| Crystal | Space group | System | Functional | Remark | Result |
|---|---|---|---|---|---|
| dicopper oxide | - | neutral oxygen-site vacancy, cuprite, neutral charge state | RPA+ on HSE06's orbitals | this method missed its lab check | formation energy (against half a free O2 molecule) 2.51 eV |
| monoclinic zirconium oxide | P21/c, #14 | substitutional carbon impurity at the oxygen site adjacent to hydrogen in an interstitial position | HSE | C_O–H_i(+5) may not be converged | transition level above valence band (+5/+3) 2.28 eV; transition level below conduction band (+5/+3) 2.92 eV |
| monoclinic LaBi3Se6 | P21/m, #11 | lanthanum-on-bismuth antisite defect, site 2e at 0.97 0.25 0.69, in the growth that favours it most | r2SCAN+rVV10 with HSE06 band edges | - | formation energy with Fermi level at valence band top (charge +2) 0.25 eV; formation energy with Fermi level at valence band top (charge 0) 0.07 eV |
| CsCl-type RuSi | Pm-3m | dilute P solute | r²SCAN | it replaces Si; with a chemical potential of -1.3 eV for the replaced atom | heat of solution from its element -0.21 eV |